Calculations on Ba2AgAu4As3 in P-4m2 with DFT-r2SCAN yield an E_f of -0.6 eV per atom.